Computed values

compound & system & functional & remark & result \\
\hline
amorphous indium zinc oxide with an atomic In:Zn ratio of 1:1 & hydroxyl's O at interstitial H (charge +1) & LAK with a full core hole on r2SCAN geometries & such values missed their lab check; a learned potential made the glass; some sites aren't minima in HSE06; some sites include a lasting rearrangement of the glass & centre of gravity of the oxygen K-edge absorption spectrum in the range 528–548 eV (broadened by 1 eV, calibrated to the experimental ZnO peak), mean for the 9 sites with 2 In and 1 Zn nearest neighbours 539.33 eV; E$_{centroid}$ (O K-edge XAS, 528–548 eV, 1 eV broadening, calibrated to expt. ZnO peak, avg. of the 8 sites bonded to 3 In) 539.32 eV; centre of gravity of the oxygen K-edge absorption spectrum in the range 528–548 eV (broadened by 1 eV, calibrated to the experimental ZnO peak), mean for the 6 sites with 1 In and 2 Zn nearest neighbours 539.39 eV; E$_{centroid}$ (O K-edge XAS, 528–548 eV, 1 eV broadening, calibrated to expt. ZnO peak, avg. of the 4 sites bonded to 3 Zn) 539.38 eV; O K-edge onset shift relative to the same atom without the defect, averaged over 28 sites 1.94 eV; shift of the O K-edge absorption threshold with respect to the same atom in the absence of the defect, minimum across 28 sites 1.03 eV \\
amorphous In-Ga-Zn oxide (In:Ga:Zn = 1:1:2) & random O atom, defect-free & r2SCAN with half a core hole & such values missed their lab check; a learned potential made the glass & centre of gravity of the oxygen K-edge absorption spectrum in the range 528–548 eV (broadened by 1 eV, calibrated to the experimental ZnO peak), mean for the 3 sites with 3 In and 1 Zn nearest neighbours 538.60 eV; O K-edge XAS centroid (528–548 eV, 1 eV broadening, calibrated to the measured ZnO peak, averaged over the 7 O sites bonded to 1 In, 1 Ga and 1 Zn) 538.86 eV; O K-edge XAS centroid (528–548 eV, 1 eV broadening, calibrated to the measured ZnO peak, averaged over the 6 O sites bonded to 1 In, 1 Ga and 2 Zn) 538.88 eV; centre of gravity of the oxygen K-edge absorption spectrum in the range 528–548 eV (broadened by 1 eV, calibrated to the experimental ZnO peak), mean for the 3 sites with 1 In and 2 Zn nearest neighbours 538.54 eV; centre of gravity of the oxygen K-edge absorption spectrum in the range 528–548 eV (broadened by 1 eV, calibrated to the experimental ZnO peak), mean for the 9 sites with 1 In and 3 Zn nearest neighbours 538.85 eV; E$_{centroid}$ (O K-edge XAS, 528–548 eV, 1 eV broadening, calibrated to expt. ZnO peak, avg. of the 3 sites bonded to 4 Zn) 538.73 eV \\